ordered In0.25Ga0.75Se in P63mc, no. 186, selenium-site sulfur (site 4 of 4), on 1 of 24 sublattice sites by HSE06+D3(BJ) -> calculated largest energy gap near the Fermi level 1.537 eV, calculated energy gap between occupied and unoccupied states 1.537 eV
(11-20) ordered In0.5Ga1.5NSb surface in R3m, no. 160, film 3.8 angstroms in thickness by hybrid DFT (HSE06) -> IP 5.49 eV
(10-10) In2V4CN surface in P-3m1, no. 164, film 12.9 angstroms in thickness by DFT (PBEsol) -> N(E) within ~0.2 eV of EF 0.777 states/eV per atom, spin polarization near the Fermi level 3.37 %, largest local magnetic moment (spin contribution) 0.734 Bohr magnetons
Nb5Ir4Pd in P4/mmm by r2SCAN-L -> N(E) within ~0.2 eV of EF 0.820 states/eV per atom
AlGeTe3, 2D form by DFT (PBEsol) -> CBM depth below vacuum 4.04 eV
Ta2Nb2MoP5 in P-6m2 by DFT (r2SCAN) -> lattice constant a 3.307 Å, c-axis length 16.46 Å
RuY6O12 in R-3, no. 148, neutral hydrogen interstitial defect, 38 atoms/cell by DFT (r2SCAN) -> maximum displacement of a host atom from its unrelaxed position 0.331 Å
NbSe2 in P63/mmc, Ta substituting for Nb (site 1 of 2), 1 in 12 by HSE06+D3(BJ) -> N(E) within ~0.4 eV of EF 0.475 states/eV per atom